C-site vacancy close to the SiO<sub>2</sub>/4H-SiC interface, model 3 with SiO<sub>2</sub> on both polar faces, C-terminated (000-1) 4H-SiC/SiO<sub>2</sub> interface 2, site 3.2 Å from it on the 4H-SiC side, bonded to 4 Si | HISS (remark: one site in one model; includes a wider rearrangement of the stack; involves a charge that breaks a bond of the interface's own; the same calculation in HSE06 missed its lab check) | thermodynamic transition level ε(+2/0) relative to the 4H-SiC valence band maximum: 1.45 eV